First-principles data

Formula  System  Functional  Remark  Barrier to migrate 10 Å from its lowest site [eV]
interstitial Ag in p-OSG (SiCOH), CH3/Si = 2/3  q = 0 e, averaged over the simulation cells  DD-PBE0 on r2SCAN geometries  not checked against measurements; the glass is a bond-switching model  0.04